Simulation summary

Compound & Space group & Theory & Result \\
\hline
MnZnF4 & C2/c & PBEsol & largest atomic spin magnetic moment 4.314 μB; energy difference ΔE with respect to the P-1 phase 45.50 meV per atom \\
La2MnZnAs2S2 & P-4m2 & TPSS & largest atomic spin magnetic moment 3.800 μB \\